First-principles data

[r2SCAN] KScO₂ (R-3m): largest eigenvalue of κ_lat (r2SCAN, phonon BTE, T = 300 K) = 11.31 W/m·K, κ-weighted median phonon MFP (r2SCAN, BTE, 300 K) = 15.8 nm, lattice contribution to the thermal conductivity at 300 K (directional average, single isotope per element, r2SCAN + BTE) = 10.01 W/m·K
[r2SCAN] hexagonal LiZnSb (P63mc): largest eigenvalue of κ_lat (r2SCAN, phonon BTE, T = 300 K) = 2.35 W/m·K, κ-weighted median phonon MFP (r2SCAN, BTE, 300 K) = 10.4 nm, lattice contribution to the thermal conductivity at 300 K (directional average, single isotope per element, r2SCAN + BTE) = 2.11 W/m·K